First-principles data

| formula | symmetry | theory | result |
|---|---|---|---|
| Sr3In9Al2 | Immm | r2SCAN | mean Bader charge on strontium atoms 1.34 e; mean Bader charge on indium atoms -0.46 e; mean Bader charge on aluminum atoms 0.05 e |
| Mg2AgAu | P4/mmm, #123 | r2SCAN | mean Bader charge on magnesium atoms 1.59 e; mean Bader charge on silver atoms -1.29 e; mean Bader charge on gold atoms -1.89 e |